{"compound": "As1 Ca1 Sn1", "space_group": "P4/nmm", "method": "r²SCAN+rVV10", "mean interband ε2 from 800 to 2500 nm": 6.4}
{"compound": "ZnInF3", "space_group": "Cmcm", "method": "r²SCAN+rVV10", "energy above hull [meV/atom]": 62, "cohesive energy [eV/atom]": 3.66, "density [g/cm³]": 5.44}
{"compound": "Li1 Ni1 Pa1 S3", "space_group": "P21/m", "method": "r2SCAN", "mean Bader charge (Li) [e]": 0.90, "mean Bader charge (Ni) [e]": 0.25, "mean Bader charge (Pa) [e]": 2.19, "mean Bader charge (S) [e]": -1.11}
{"compound": "CsRbLiI3", "space_group": "Cmcm", "method": "r²SCAN+rVV10", "electron mass (along b) [m_e]": 0.34, "electron mass (along a) [m_e]": 0.35, "electron mass (along c) [m_e]": 0.35}
{"compound": "K3MnO4", "space_group": "I-42m", "method": "r²SCAN+U", "hole mass (in the ab plane) [m_e]": 4.0}
{"compound": "Al2 Pt9 Ta1", "space_group": "P4/mmm", "method": "r2SCAN", "energy of formation [eV/atom]": -0.8}
{"compound": "Fe4 Ni5 Zn1", "space_group": "Pmmm", "method": "r2SCAN", "volume [Å³/atom]": 11}
{"compound": "Ba1 Ga12 Pd6", "space_group": "R-3m", "method": "r2SCAN", "colour CIELAB (L*)": 83, "colour CIELAB (a*)": 1, "colour CIELAB (b*)": -3, "colour CIELAB (C*)": 3}
{"compound": "Al1 Ge1 Ta1", "space_group": "C2/c", "method": "r2SCAN", "electrons per atom (filled shells, Ta 5d)": 4.3, "band centre from the Fermi level (filled shells, Ta 5d) [eV]": -2.19, "electrons per atom (filled shells, Al 3p)": 2.1, "band centre from the Fermi level (filled shells, Al 3p) [eV]": -3.47, "electrons per atom (filled shells, Ge 4s)": 1.3, "band centre from the Fermi level (filled shells, Ge 4s) [eV]": -8.74}
{"compound": "MgPt2Si2", "space_group": "C2/m", "method": "r2SCAN", "mean Bader basin volume (Mg) [Å³]": 6.4, "mean Bader basin volume (Pt) [Å³]": 24.6, "mean Bader basin volume (Si) [Å³]": 13.4}
{"compound": "Ca3 Sn4 Zn2", "space_group": "C2/m", "method": "r2SCAN", "states at the Fermi level per eV per atom of its element (Ca 3d)": 0.15, "states at the Fermi level per eV per atom of its element (Zn 3d)": 0.005, "states at the Fermi level per eV per atom of its element (Sn 5s)": 0.024, "states at the Fermi level per eV per atom of its element (Sn 5p)": 0.20}
{"compound": "Al1 Au3 Sn1", "space_group": "C2/m", "method": "r2SCAN", "electrons per atom (filled shells, Sn 5p)": 2.6, "band centre from the Fermi level (filled shells, Sn 5p) [eV]": -3.70}
{"compound": "C9H11NO4S", "space_group": "P21", "method": "r²SCAN+rVV10", "mean Bader charge (C) [e]": 0.23, "mean Bader charge (H) [e]": 0.12, "mean Bader charge (O) [e]": -1.29, "mean Bader charge (N) [e]": -1.42, "mean Bader charge (S) [e]": 3.19}
{"compound": "O7 P2 Ti1", "space_group": "P21/c", "method": "r²SCAN shifted to the HSE06 gap", "onset of direct absorption at 1 per μm [eV]": 4.72, "calculated onset above band gap [eV]": 0.10, "onset of direct absorption at 10 per μm [eV]": 4.89, "direct absorption at 589 nm [per μm]": 0.00, "efficiency of an ideal solar cell 0.5 μm thick by direct absorption [%]": 0.0}
{"compound": "C30H24CoN4O14", "space_group": "P-1", "method": "r²SCAN+rVV10", "mean Bader charge (N) [e]": -0.72, "mean Bader charge (H) [e]": 0.26, "mean Bader charge (Co) [e]": 1.45, "mean Bader charge (C) [e]": 0.34, "mean Bader charge (O) [e]": -1.08}
{"compound": "Au9 Ca2 Mg1 Zn2", "space_group": "C222", "method": "r2SCAN", "energy of formation [eV/atom]": -0.5}